When Al<sub>4</sub>CuAg<sub>3</sub>La<sub>2</sub> (P-4m2) is calculated with HSE06, the bulk elastic modulus is 79 GPa.
We ran PBEsol on ZrMgK<sub>2</sub>SeS<sub>3</sub> (Pm) and found that its bulk elastic modulus is 47 GPa.
We ran MACE-MPA-0 (machine-learned potential) on Ga<sub>4</sub>ZnMnO<sub>8</sub> (F-43m) and found that its bulk elastic modulus is 163 GPa.
When Sb<sub>6</sub>Se<sub>4</sub>Te<sub>5</sub> (C2/m) is calculated with MACE-MPA-0+D3(BJ) (machine-learned potential), the bulk elastic modulus is 32 GPa.
When SnSc<sub>4</sub>Mg<sub>2</sub>Si<sub>3</sub> (Amm2) is calculated with PET-OMat-S (machine-learned potential), the bulk elastic modulus is 81 GPa.
We ran Stillinger-Weber (force field) on Zn<sub>4</sub>Cd<sub>6</sub>Se<sub>2</sub>TeS<sub>7</sub> (Pm) and found that its bulk elastic modulus is 70 GPa.
We ran PBEsol on Sn<sub>6</sub>SSe<sub>5</sub> (C2/m) and found that its bulk elastic modulus is 56 GPa.
When CsBr<sub>2</sub> (C2/m) is calculated with HSE06, the bulk elastic modulus is 8 GPa.